Computed values

r²SCAN+U+rVV10 predicts that TlMoCl5 [P-1] has a magnetization of 0.13 T.